How well do first-principles methods describe KAlO2 (Fd-3m)?

Lattice constant a. Calculations give 8.075 Å with PBE and 8.009 Å with PBEsol. Experiment gives 7.69 Å (cubic, high-cristobalite related) and 7.8 Å (cubic, C9 type).